BaNb2V2O11 (#166) | DFT (r2SCAN) | net spin moment: 0.00 μB per atom
TiNi2Cu (#123) | DFT (r2SCAN) | net spin moment: 0.19 μB per atom
Ba2MgBiSb (#26) | hybrid DFT (HSE06) | net spin moment: 0.00 μB per atom
Sr2BN2(N3) (#166) | DFT (r2SCAN) | net spin moment: 0.00 μB per atom
NaCuPd2O4 (P42/mmc) | DFT (r2SCAN) | net spin moment: 0.00 μB per atom
monoclinic K2TeBr6 (P21/c) | r²SCAN+rVV10 | net spin moment: 0.00 μB per atom
Li2NiAlO4 (#13) | r²SCAN+U | net spin moment: 0.00 μB per atom
Na3CdNi4O8 (#12) | DFT (r2SCAN) (remark: the magnetic order is undecided) | net spin moment: 0.01 μB per atom
Sr2HgO3 (#38) | DFT (r2SCAN) | net spin moment: 0.00 μB per atom
double perovskite Ba2CdWO6 (Fm-3m) | DFT (r2SCAN) | net spin moment: 0.00 μB per atom
SrCaLa (#164) | DFT (r2SCAN) | net spin moment: 0.17 μB per atom
Gd2MgPb2 (#127) | DFT (r2SCAN) | net spin moment: 0.00 μB per atom
ScTaOs2 (#225) | DFT (r2SCAN) | net spin moment: 0.00 μB per atom
NbS2I2 (#12) | HSEsol | net spin moment: 0.00 μB per atom
Cr2O2(BO3) (#15) | DFT-PBE | net spin moment: 0.00 μB per atom
caesium tetraiodomercurate (#11) | DFT-PBE | net spin moment: 0.00 μB per atom
VReMn (#107) | DFT (r2SCAN) | net spin moment: 0.00 μB per atom
Cs2CdTl7 (#132) | DFT (r2SCAN) | net spin moment: 0.00 μB per atom
Ca2EuVO6 (R-3) | DFT (r2SCAN) | net spin moment: 0.60 μB per atom
Fe3Co4As (Im-3m) | DFT (r2SCAN) | net spin moment: 2.02 μB per atom
Tl3InCl6 (#14) | r²SCAN+rVV10 | net spin moment: 0.00 μB per atom
Ho2V2O7 pyrochlore | r²SCAN+U (remark: 4f moments left out) | net spin moment: 0.18 μB per atom
NaSbTeSe (#6) | DFT (r2SCAN) | net spin moment: 0.00 μB per atom
Be3Sc2F12 (#60) | PBE0 | net spin moment: 0.00 μB per atom
MgMn4CoNi4 (#166) | DFT (r2SCAN) | net spin moment: 1.90 μB per atom
Nb2OsB2 (#127) | DFT (r2SCAN) | net spin moment: 0.00 μB per atom
Th5Pt2In4 (#55) | DFT-PBEsol | net spin moment: 0.00 μB per atom
BaFeOSI (C2/m) | DFT (r2SCAN) | net spin moment: 0.00 μB per atom
Eu8Cl15F (#6) | r²SCAN+rVV10 | net spin moment: 2.33 μB per atom
Cr2BC (#63) | DFT (r2SCAN) | net spin moment: 0.32 μB per atom
t-lanthanum orthoniobate | hybrid DFT (HSE06) | net spin moment: 0.00 μB per atom
K3Ag2Te2Cl (#166) | r²SCAN+rVV10 | net spin moment: 0.00 μB per atom